DFT results

Calculations on rhombohedral Rb2Tl2BaV2O8 in R-3m, #166 with r2SCAN+rVV10 yield a mass per unit volume of 5.78 g/cm^3 and a crystal binding energy relative to isolated atoms of 5.10 eV atom⁻¹.
Calculations on MoMnB2 in Amm2 with r2SCAN yield a mass per unit volume of 7.49 g/cm^3, a decomposition energy ΔEd (compound minus competing phases) of 8 meV/atom, a crystal binding energy relative to isolated atoms of 5.80 eV atom⁻¹ and a total density of states (TDOS) at EF of 0.22 per eV per atom.
Calculations on hexagonal Li5BaCu3 in P6/mmm, #191 with r2SCAN yield a mass per unit volume of 2.90 g/cm^3, a decomposition energy ΔEd (compound minus competing phases) of 103 meV/atom, a crystal binding energy relative to isolated atoms of 2.32 eV atom⁻¹ and a total density of states (TDOS) at EF of 0.39 per eV per atom.
Calculations on cubic MgPtGa2 in F-43m, #216 with r2SCAN yield a mass per unit volume of 9.19 g/cm^3, a crystal binding energy relative to isolated atoms of 3.59 eV atom⁻¹ and a total density of states (TDOS) at EF of 0.401 per eV per atom.
With r2SCAN, we obtain for tetragonal BaPt2Cu2 in I4/mmm, #139 a mass per unit volume of 10.97 g/cm^3, a crystal binding energy relative to isolated atoms of 4.58 eV atom⁻¹ and a total density of states (TDOS) at EF of 0.375 per eV per atom.
With r2SCAN+rVV10, we obtain for Na2GeBr4 in Fmm2 a mass per unit volume of 3.61 g/cm^3, a decomposition energy ΔEd (compound minus competing phases) of 10 meV/atom and a crystal binding energy relative to isolated atoms of 3.01 eV atom⁻¹.
With r2SCAN, we obtain for orthorhombic Hf2TiN in Amm2, #38 a mass per unit volume of 10.81 g/cm^3, a decomposition energy ΔEd (compound minus competing phases) of 28 meV/atom, a crystal binding energy relative to isolated atoms of 6.61 eV atom⁻¹ and a total density of states (TDOS) at EF of 0.43 per eV per atom.
Calculations on CdGa2Ge2Te2Br2 in P-3m1 with r2SCAN+D4 yield a mass per unit volume of 5.27 g/cm^3 and a decomposition energy ΔEd (compound minus competing phases) of 2 meV/atom.
Calculations on tetragonal SrCd2In2 in I4/mmm, #139 with PBEsol yield a mass per unit volume of 6.78 g/cm^3 and a total density of states (TDOS) at EF of 0.41 per eV per atom.
Calculations on NaLaGeSe4 in P21 with r2SCAN yield a mass per unit volume of 4.44 g/cm^3 and a crystal binding energy relative to isolated atoms of 4.02 eV atom⁻¹.
With r2SCAN, we obtain for orthorhombic InF3 in Imma, #74 a mass per unit volume of 4.43 g/cm^3, a decomposition energy ΔEd (compound minus competing phases) of 8 meV/atom and a crystal binding energy relative to isolated atoms of 4.06 eV atom⁻¹. In experiments on InF3 (R-3c), the cohesive energy is 4.31 eV per atom (heats of formation). In experiments on InF3 (hexagonal, R-3c), the density is 4.39 g/cm³ (298 K).
With r2SCAN, we obtain for cubic Y3PbC in Pm-3m, #221 a mass per unit volume of 6.82 g/cm^3 and a total density of states (TDOS) at EF of 0.45 per eV per atom.
With PBEsol, we obtain for trigonal KPd3Bi4 in P-3m1, #164 a mass per unit volume of 9.35 g/cm^3 and a total density of states (TDOS) at EF of 0.44 per eV per atom.
Calculations on tetragonal Pt4ZnGaSi in P4/mmm, #123 with PBEsol yield a mass per unit volume of 15.15 g/cm^3 and a total density of states (TDOS) at EF of 0.25 per eV per atom.
With r2SCAN+D4, we obtain for orthorhombic Hg(SCN)Cl in Pnma, #62 a mass per unit volume of 4.52 g/cm^3 and a decomposition energy ΔEd (compound minus competing phases) of 265 meV/atom.
With r2SCAN+rVV10, we obtain for monoclinic Y3CI4 in C2/m, #12 a mass per unit volume of 5.35 g/cm^3, a decomposition energy ΔEd (compound minus competing phases) of 28 meV/atom, a crystal binding energy relative to isolated atoms of 4.64 eV atom⁻¹ and a total density of states (TDOS) at EF of 0.31 per eV per atom.
Calculations on orthorhombic LaSnI5 in Cmcm, #63 with r2SCAN+rVV10 yield a mass per unit volume of 4.84 g/cm^3, a decomposition energy ΔEd (compound minus competing phases) of 91 meV/atom and a crystal binding energy relative to isolated atoms of 3.28 eV atom⁻¹.
With r2SCAN+rVV10, we obtain for monoclinic Cs2GeSbAs in C2/m, #12 a mass per unit volume of 4.50 g/cm^3, a decomposition energy ΔEd (compound minus competing phases) of 20 meV/atom and a crystal binding energy relative to isolated atoms of 2.81 eV atom⁻¹.
With r2SCAN+rVV10, we obtain for triclinic Tl2Se3(PF6)2 in P-1, #2 a mass per unit volume of 4.64 g/cm^3, a decomposition energy ΔEd (compound minus competing phases) of 31 meV/atom and a crystal binding energy relative to isolated atoms of 3.88 eV atom⁻¹.
With r2SCAN+rVV10, we obtain for Ra2LaI4Br3 in P21 a mass per unit volume of 5.62 g/cm^3, a decomposition energy ΔEd (compound minus competing phases) of 97 meV/atom and a crystal binding energy relative to isolated atoms of 3.84 eV atom⁻¹.
With r2SCAN, we obtain for α-BiF3 a mass per unit volume of 9.49 g/cm^3, a decomposition energy ΔEd (compound minus competing phases) of 224 meV/atom and a crystal binding energy relative to isolated atoms of 3.62 eV atom⁻¹. Measurements on BiF3 (Fm-3m) find a density of 8.3 g/cm³ (cubic, 298 K). Measurements on BiF3 (phase not stated) find a cohesive energy of 3.47 eV per atom (heats of formation).
Calculations on rhombohedral RbK2Au3P2 in R-3m, #166 with r2SCAN yield a mass per unit volume of 6.20 g/cm^3, a decomposition energy ΔEd (compound minus competing phases) of -11 meV/atom and a crystal binding energy relative to isolated atoms of 3.03 eV atom⁻¹.
With r2SCAN+rVV10, we obtain for rhombohedral SbBr3 in R-3, #148 a mass per unit volume of 4.24 g/cm^3, a decomposition energy ΔEd (compound minus competing phases) of 12 meV/atom and a crystal binding energy relative to isolated atoms of 2.44 eV atom⁻¹. Measurements on SbBr3 (phase not stated) find a density of 4.35 g/cm³ (298 K) and a cohesive energy of 2.25 eV per atom (heats of formation).
With r2SCAN, we obtain for ScSiH in Cmcm a mass per unit volume of 3.29 g/cm^3, a decomposition energy ΔEd (compound minus competing phases) of 23 meV/atom, a crystal binding energy relative to isolated atoms of 4.32 eV atom⁻¹ and a total density of states (TDOS) at EF of 0.17 per eV per atom.
Calculations on monoclinic FePS in P2_1/c, #14 with r2SCAN yield a mass per unit volume of 5.06 g/cm^3, a decomposition energy ΔEd (compound minus competing phases) of 15 meV/atom and a crystal binding energy relative to isolated atoms of 4.13 eV atom⁻¹. Measurements on FePS (P21/c) find a density of 4.84 g/cm³ (arsenopyrite type, 298 K, X-ray density).
With r2SCAN, we obtain for KNi3Bi5 in P6mm a mass per unit volume of 8.64 g/cm^3, a decomposition energy ΔEd (compound minus competing phases) of 29 meV/atom, a crystal binding energy relative to isolated atoms of 3.00 eV atom⁻¹ and a total density of states (TDOS) at EF of 0.27 per eV per atom.
Calculations on LiTaN2 in P63/mmc with r2SCAN+rVV10 yield a mass per unit volume of 8.51 g/cm^3 and a crystal binding energy relative to isolated atoms of 6.12 eV atom⁻¹.
Calculations on Cr3C2 in Cmcm with PBEsol yield a mass per unit volume of 6.89 g/cm^3 and a total density of states (TDOS) at EF of 0.68 per eV per atom. In experiments on Cr3C2 (orthorhombic, Pnma), the density is 6.68 g/cm³ (X-ray density).
With r2SCAN, we obtain for orthorhombic RbK7ZnSn in Ama2, #40 a mass per unit volume of 1.50 g/cm^3 and a crystal binding energy relative to isolated atoms of 1.20 eV atom⁻¹.
Calculations on KZr3AsS4 in Pmma with r2SCAN+rVV10 yield a mass per unit volume of 3.86 g/cm^3, a decomposition energy ΔEd (compound minus competing phases) of 50 meV/atom, a crystal binding energy relative to isolated atoms of 5.50 eV atom⁻¹ and a total density of states (TDOS) at EF of 0.40 per eV per atom.
With PBEsol, we obtain for tetragonal SrHg2Ga2 in I4/mmm, #139 a mass per unit volume of 8.91 g/cm^3 and a total density of states (TDOS) at EF of 0.40 per eV per atom.
Calculations on trigonal La4O4SeS in P-3m1, #164 with r2SCAN yield a mass per unit volume of 5.97 g/cm^3, a decomposition energy ΔEd (compound minus competing phases) of 0 meV/atom and a crystal binding energy relative to isolated atoms of 6.68 eV atom⁻¹.